Crystal & System & Method & Remark & ⁷¹Ga NMR quadrupolar coupling parameter C_Q [MHz] \\
\hline
InGaZnO$_4$ quenched into the amorphous state at 270 K ps⁻¹ & Ga atom (bonded to 4 O; 3.73 Å from the defect) at interstitial H (charge -1; as a hydroxyl; nearest metals Ga at 2.4 Å, In at 2.5 Å, Zn at 2.5 Å, In at 2.8 Å and In at 2.8 Å) & LAK on r²SCAN geometries & such values missed their lab check; a learned potential made the glass; metals trap two of the electrons, and in HSE06 such forms are almost never as stable as charge +1; includes a lasting rearrangement of the glass & -17.4 \\